{"formula": "CaZn2S2Te", "sg": "P3m1", "xc": "GLLB-SC", "hole mass (harmonic mean over directions) [m_e]": 0.330}
{"formula": "Na2InAsI6", "sg": "R3", "xc": "DFT-LDA", "calculated band gap [eV]": 1.11}
{"formula": "Ag2SnSTe2", "sg": "P3m1", "xc": "SG4", "formation energy [eV per atom]": -0.12}
{"formula": "SnSi5C6", "sg": "Pmm2", "xc": "DFT-LDA", "hole mass (harmonic mean over directions) [m_e]": 0.598, "shear modulus (Hill average) [GPa]": 167.6, "Young's modulus (Hill average) [GPa]": 398.3, "Poisson's ratio (Hill average)": 0.188, "Vickers hardness (empirical estimate) [GPa]": 25.31}